Computed values

compound & symmetry & system & theory & remark & result & expt. \\
\hline
NpPd3 & P63/mmc & (0001) surface, 7.1 Å film & r²SCAN+SOC & - & total magnetic moment per atom 0.89 μB per atom & - \\
Ti & R-3m & (11-20) surface plane, t$_{film}$ = 5.8 Å & MS1 & - & vacuum work function 3.23 eV & Ti (P63/mmc): work function = 4.2 eV (photoelectric emission) \\
HfSnPt$_2$Se$_8$ & P2/m & - & DD-RSH-CAM & - & calculated max. energy gap near E$_F$ 0.738 eV; calculated energy separation between the highest filled and lowest empty states 0.738 eV & - \\
PdNi$_3$GeSi & P3m1 & (11-20) surface plane, t$_{film}$ = 5.9 Å & PBEsol & - & vacuum work function 4.91 eV & - \\
PdPtGe & P63mc & (10-10) surface, 10.6 Å film & PET-OMAD-S (machine-learned potential) & - & surface energy γ 1.76 J/m² & - \\
FeIr$_3$Ga$_2$ & P4/mmm & (1 0 1) surface plane, t$_{film}$ = 11.4 Å & PBEsol & - & surface energy γ 2.42 J/m² & - \\
Mn2CoZn & - & (110) film, about 8 Å thick, with Hg for the outermost Zn & r2SCAN & - & total magnetic moment per atom 2.15 μB per atom & - \\
LaAg3In2 & P63/mmc & (10-10) surface, 12.4 Å film & HSE06 & doubtful & electronic DOS in a window of about ±0.2 eV centered on the Fermi energy 0.376 states/eV per atom & - \\
Sr2ZnIn2 & C2/m & Ga substituting for Zn, 1 in 6 & r2SCAN & - & electronic DOS in a window of about ±0.4 eV centered on the Fermi energy 0.590 states/eV per atom & - \\
CrPt$_5$ & P4/mmm & (1 0 1) surface plane, t$_{film}$ = 10.6 Å & r2SCAN & - & vacuum work function 5.07 eV & - \\
WSSe & P-6m2 & Bi replacing Se, 12.5% Bi substitution & HSE12 & - & calculated energy separation between the highest filled and lowest empty states 0.000 eV & - \\
Ru3RhAl4 & I4/mmm & - & PET-OMAD-S (machine-learned potential) & - & shear modulus (VRH average) 106.2 GPa; E$_{VRH}$ 271.0 GPa; c$_{11}$ 350.4 GPa; c$_{12}$ 108.4 GPa; c$_{13}$ 143.7 GPa; c$_{33}$ 318.7 GPa & - \\